Simulation summary

compound	space group	case	method	result
LuAuSn	F-43m	-	PET-OMAD-S (machine-learned potential)	max. Γ phonon freq. (computed cell) 154.4 cm^-1
MgZn$_{5}$O$_{6}$	#157	-	PBE	harmonic mean of the directional hole effective masses 0.590 m0; G$_{H}$ 41.67 GPa; E$_{VRH}$ 112.7 GPa; ΔH$_{mix}$ relative to ZnO (P63mc) and MgO (P63mc) -4.083 meV per atom; Poisson's ratio (Hill) 0.352; polycrystalline longitudinal sound velocity 6.038 km s⁻¹
As$_{2}$Sb$_{2}$SeTe$_{5}$	#6	ultrathin sheet, 1-layer	PBE+D3(BJ)	E$_{form}$ 0.02 eV atom⁻¹
HfZrNbN$_{3}$	#44	-	PBEsol	E$_{form}$ -1.73 eV atom⁻¹